Computed values

Q: What does rev-vdW-DF2//r2SCAN+rVV10 give for the reaction Al* + 3 F* + 2 NH3(g) → Al vacancy + AlF3(NH3)2(g) at a top Al atom (originally bonded to 5 F) on amorphous form of AlF3 (surface unit cell of 1.39 nm²) (remark: not checked against measurements; one site of one small amorphous model)?
A: The energy of the overall reaction per atom removed is 1.14 eV.

Q: What does HSE06-D3(BJ)//r2SCAN+rVV10 give for the etch reaction ZrO2(s) + 4 CH3SH(g) → Zr(SCH3)4(g) + 2 H2O(g) of solid ZrO2 (P21/c) (remark: only r2SCAN+rVV10 has a lab check's verdict)?
A: The energy of the overall reaction per atom removed is 3.40 eV.

Q: What does r2SCAN+rVV10 give for the reaction Zr* + 4 F* + 3 CH3COOH(g) → ZrF(CH3COO)3(g) + 3 HF(g) at the added Zr atom (originally bonded to 6 F) on β-phase ZrF4(100) with a single added ZrF4 unit (surface unit cell of 1.54 nm²) (remark: this method missed its lab check on which materials etch)?
A: The energy of the overall reaction per atom removed is 2.25 eV.

Task: estimate the RPBE//r2SCAN+rVV10 result for the reaction Hf* + 4 F* + 2 Si(CH3)3(OCH3)(g) → HfF2(OCH3)2(g) + 2 SiF(CH3)3(g) at the added Hf atom (originally bonded to 6 F) on HfF4(100) with a single extra HfF4 formula unit (surface unit cell of 1.52 nm²) (remark: r2SCAN+rVV10 missed its lab check on which materials etch).
Answer: energy of the overall reaction per atom removed -0.44 eV